compound & space group & theory & result \\
\hline
TlMoO₂F₃ & Imma, no. 74 & r2SCAN+rVV10 & hole mass (along a) 1.4 m_e; hole mass (along b) 3.2 m_e; hole mass (along c) 3.6 m_e \\
CsCuRhF₆ & Imma, no. 74 & r2SCAN+U & mean Bader charge (Cs) 0.95 e; mean Bader charge (Cu) 1.48 e; mean Bader charge (Rh) 1.68 e; mean Bader charge (F) -0.69 e \\
C₁₂H₁₃CuN₃O₆ & P1̄, no. 2 & r2SCAN+rVV10 & distance to the next valence band of its spin 0.06 eV \\
(NH₃OH)C₃H₂O₂N₉ & P1, no. 1 & r2SCAN+rVV10 shifted to the HSE06 gap & refractive index at long wavelengths 1.95; electronic permittivity 3.80; refractive index at 589 nm 2.14; birefringence at long wavelengths 0.825; birefringence at 589 nm 1.137; onset of direct absorption at 1 per μm 2.43 eV \\